Calculated properties

revPBE+D3(BJ) predicts that monoclinic Li5PCl2 (space group P2/m, no. 10) has a computed widest gap near the Fermi level of 1.842 eV and a computed gap between filled and empty levels of 1.842 eV.

revPBE+D3(BJ) gives Li3AsO4 (space group Pmn21) a computed widest gap near the Fermi level of 4.709 eV and a computed gap between filled and empty levels of 4.709 eV.

r2SCAN gives a tellurium substitutional on arsenic (Te_As) in trigonal In2AlP2As (space group P3m1, no. 156) (on 1 of 4 sublattice sites) a computed widest gap near the Fermi level of 1.056 eV and a computed gap between filled and empty levels of 0.000 eV.

PBE+D3 gives an aluminum substitutional on mercury (Al_Hg) (next to 4 I) in orthorhombic Cd2Hg2Cl3I5 (space group Pmm2, no. 25) (on 1 of 4 sublattice sites) a computed widest gap near the Fermi level of 0.884 eV and a computed gap between filled and empty levels of 0.000 eV.